Computed values

compound; symmetry; case; method; remark; result
rhombohedral AuRhS2; #166; at T = 600 K; r²SCAN; -; "cubic force at classical thermal amplitudes (% of harmonic) 20; Γ_4ph as a percentage of Γ_total for heat-carrying phonons 27; coherence contribution to lattice thermal conductivity in percent 0.00"
KMgH9C2O10; P-1; holes; r²SCAN with spin–orbit coupling; The holes are so heavy that they may hop rather than move in bands, which the calculation assumes; "S (600 K, doping 1e+18 cm⁻³) 802 uV/K; S (600 K, doping 1e+19 cm⁻³) 603 uV/K; S (600 K, doping 1e+20 cm⁻³) 404 uV/K; S (600 K, doping 1e+21 cm⁻³) 199 uV/K"
AgAlGe2O6; C2/c; holes; r²SCAN with spin–orbit coupling; -; "S (300 K, doping 1e+18 cm⁻³) 665 uV/K; S (300 K, doping 1e+19 cm⁻³) 467 uV/K; S (300 K, doping 1e+20 cm⁻³) 272 uV/K; S (300 K, doping 1e+21 cm⁻³) 97 uV/K"
Sr5Sb3F; I4/mcm; -; r²SCAN with spin–orbit coupling; The undoped crystal's own electrons and holes change the coefficient by 10 μV/K or more up to 10¹⁸ per cm³ at 900 K, and the second set's often at heavier doping and lower temperature too. Those values hang on the gap, and on giving electrons and holes the same relaxation time. r2SCAN usually makes a gap too narrow. HSE06 gives these bands a gap of 0.99 eV; "intrinsic charge-carrier density (ni, 600 K) 1.6e+16 per cm³; intrinsic charge-carrier density (ni, 900 K) 4.9e+17 per cm³"
BaGa2As2; P21/c; -; r²SCAN+rVV10; -; "average on-site harmonic force constant for barium 57 N/m; average on-site harmonic force constant for gallium 122 N/m; average on-site harmonic force constant for arsenic 118 N/m"
tetragonal ZnSiN2; #122; -; r²SCAN; signs depend on the cell's orientation; frequency-doubling coefficient d14 3.10 pm/V
Mg2CrN3; Cmc21; -; r²SCAN; -; "energy above the convex hull 26 meV per atom; energy of cohesion 4.40 eV per atom; ρ 3.38 g/cm³"
NiRhP; P4/nmm; Rh 3d core level, reference: rhodium, in space group 225; r²SCAN; -; "core-level binding energy referenced to the Fermi level 307.28 eV; XPS chemical shift 0.08 eV; initial-state contribution to the core-level shift -0.31 eV; core-level shift due to final-state effects 0.39 eV"
tetragonal MgCdS2; #115; free carriers (electrons); HSE06 with spin–orbit coupling; -; "S (300 K, doping 1e+18 cm⁻³) -306 uV/K; S (300 K, doping 1e+19 cm⁻³) -130 uV/K; S (300 K, doping 1e+20 cm⁻³) -34 uV/K"
rhombohedral Sr4HfO6; #167; hole transport; r²SCAN with spin–orbit coupling; The holes are so heavy that they may hop rather than move in bands, which the calculation assumes; "S (900 K, doping 1e+18 cm⁻³) 866 uV/K; S (900 K, doping 1e+19 cm⁻³) 668 uV/K; S (900 K, doping 1e+20 cm⁻³) 469 uV/K; S (900 K, doping 1e+21 cm⁻³) 273 uV/K"
Sr10(PO4)6S; P-3; -; r²SCAN; -; "mean coefficient of linear thermal expansion at 100 K 7.2 ppm/°C; mean coefficient of linear thermal expansion at 200 K 10.4 ppm/°C; mean coefficient of linear thermal expansion at 300 K 11.6 ppm/°C; mean coefficient of linear thermal expansion at 400 K 12.2 ppm/°C; mean coefficient of linear thermal expansion at 500 K 12.5 ppm/°C; mean coefficient of linear thermal expansion at 700 K 12.9 ppm/°C"
ceria (CeO2); -; free carriers (electrons); PBEsol on HSE06 bands with spin–orbit coupling; At their thermal speed the carriers would travel less than 0.5 nm between collisions, so transport in bands, which the calculation assumes, doesn't hold; "all-valley density-of-states mass m_DOS at 300 K 17 mₑ; 300 K effective density of states of the band 170 ×10¹⁹ per cm³; modelled thermopower at 300 K for a carrier density of 1 × 10¹⁸ cm⁻³ -820 uV/K; modeled maximum power factor at 300 K 21 μW/(cm K²); ε_inf 5.90; low-frequency dielectric constant ε(0) 28.2"
rhombohedral K2Sn(NH2)6; #148; free carriers (electrons); r²SCAN with spin–orbit coupling; -; "maximum PF/τ at 300 K 2.8 ×10¹⁰ W/(m K² s); maximum PF/τ at 600 K 7.7 ×10¹⁰ W/(m K² s); maximum PF/τ at 900 K 14 ×10¹⁰ W/(m K² s)"
tetragonal LiFe(SeO3)2; #122; -; r²SCAN+U and HSE06; signs depend on the cell's orientation; "piezoelectric constant d14 -7.1 pC/N; piezoelectric constant d36 3.9 pC/N"
rhombohedral CsLuSe2; #166; -; r²SCAN+rVV10; -; "average on-site harmonic force constant for cesium 35 N/m; average on-site harmonic force constant for lutetium 117 N/m; average on-site harmonic force constant for selenium 92 N/m"
tetragonal Ta3Ru5B2; #127; hole transport; r²SCAN with spin–orbit coupling; The undoped crystal's own electrons and holes change the coefficient by 10 μV/K or more up to 10²¹ per cm³ at 300 K, up to 10²¹ at 600 K and up to 10²¹ at 900 K, and the second set's often at heavier doping and lower temperature too. Those values, of which some even have their sign reversed, hang on the overlap, and on giving electrons and holes the same relaxation time. r2SCAN can close a real gap. HSE06 gives these bands no gap; "S (900 K, doping 1e+18 cm⁻³) -7 uV/K; S (900 K, doping 1e+19 cm⁻³) -7 uV/K; S (900 K, doping 1e+20 cm⁻³) -7 uV/K; S (900 K, doping 1e+21 cm⁻³) -5 uV/K"